Simulation summary

We ran DFT-PBEsol on SnGeSeTe (R3m, rhombohedral) and found that its volume is 26 Å³/atom.

We ran DFT-PBEsol on Pt2Cu (P3m1) and found that its density of states N(E) averaged over approximately E_F ± 0.4 eV is 0.830 states/eV per atom.

We ran MACE-MPA-0 (machine-learned potential) on Pd2NiSb6 (P-31m) and found that its elastic modulus C44 is 52.56 GPa, its Poisson's ratio (Hill) is 0.326, its polycrystalline longitudinal sound velocity is 3.908 km/s, its polycrystalline transverse sound velocity is 1.986 km/s and its θ_D from the mean sound velocity is 229.8 K.

We ran PBEsol+SOC on Co₂VSi₂ (I4/mmm, tetragonal) and found that its calculated electronic band gap is 0.0 eV.

We ran DFT (r2SCAN) on a neutral K monovacancy in K₂ZrTaO₆ (Fm-3m, cubic) (30-atom cell) and found that its density of states N(E) averaged over approximately E_F ± 0.4 eV is 0.562 states/eV per atom.

We ran vdW-DF2 on a neutral Pd monovacancy in LaPdNiSb₂ (P4/nmm, tetragonal) (30-atom cell, from the pure elements) (remark: doubtful: it includes the strain energy of another functional's geometry) and found that its ΔE_f is 0.3 eV.

We ran hybrid DFT (HSE06) on MgRh₂ (P6₃/mmc, hexagonal) (remark: doubtful: it includes the strain energy of another functional's geometry) and found that its E_f is -0.4 eV per atom.

We ran DFT (r2SCAN) on RuIrS₄ (P2₁/c, monoclinic) and found that its density of states N(E) averaged over approximately E_F ± 0.4 eV is 0.490 states/eV per atom and its energy of mixing ΔE_mix (reference states: IrS₂ and RuS₂, both in space group Pa-3) is 11.81 meV per atom.

When PtCu₈ (I4/mmm, tetragonal) is calculated with hybrid DFT (HSE06), the density of states N(E) averaged over approximately E_F ± 0.2 eV is 0.213 states/eV per atom.

We ran rev-vdW-DF2 on a N substitutional on S (site 1 of 3) in Pb₅SnS₃Se₃ (P3m1, trigonal) (1 in 9) (remark: doubtful) and found that its net spin magnetisation per cell is 0.423 μ_B and its maximum spin magnetic moment on a single atom is 0.042 μ_B.

When TiNb₅ (Cmmm, orthorhombic) is calculated with PET-MAD-S 1.6 (machine-learned potential), the G_H is 15.58 GPa, the Young's modulus E in the Hill approximation is 44.77 GPa, the Poisson's ratio (Hill) is 0.436, the polycrystalline longitudinal sound velocity is 4.191 km/s, the polycrystalline transverse sound velocity is 1.408 km/s and the θ_D from the mean sound velocity is 181.8 K.

When CaIr₄Si₂ (P4₂/mnm, tetragonal) is calculated with OFR2, the density of states N(E) averaged over approximately E_F ± 0.4 eV is 0.627 states/eV per atom.

We ran hybrid DFT (HSE06) on BaPdAg₂ (R-3m, rhombohedral) (remark: doubtful: it includes the strain energy of another functional's geometry) and found that its E_f is -0.3 eV per atom.

We ran DFT (r2SCAN) on a Sb substitutional on Bi (site 1 of 2) in a sheet of SnGeBi₄Te₈ (25% Sb) and found that its calculated max. energy gap near E_F is 0.871 eV and its calculated HOMO-LUMO gap is 0.871 eV.

When neutral Cu on the Pd site (next to 6 Cu and 6 Pd) in Pd₅Cu₄ (I4/mmm, tetragonal) (27-atom cell, Cu-rich) is calculated with DFT-PBEsol, the ΔE_f is -0.2 eV.

When a neutral Se vacancy (site 2 of 2) in Cd6SSe5 (P31m) (36-atom cell, from the pure elements) is calculated with DFT-PBEsol, the ΔE_f is 2.8 eV.